DFT results

PrNi (No. 63) | r²SCANh | formation energy -0.24 eV/atom; vs expt.: formation enthalpy = -56.2 kJ/mol (CrB type)
rock-salt lithium fluoride | DFT-PBE | elastic constant C33 108 GPa | elastic constant C44 60.3 GPa | elastic constant C66 60.3 GPa; vs expt.: C44 = 62.8 GPa (NaCl type, single crystal)